First-principles data

Compound  Space group  System  Theory  D(E) averaged from about 0.4 eV below to about 0.4 eV above E<sub>F</sub> [states/eV per atom]
D022 Al<sub>3</sub>Ti  I4/mmm  Sc-for-Al substitution (site 1 of 2), 1 in every 27 substituted  r2SCAN+SOC  0.473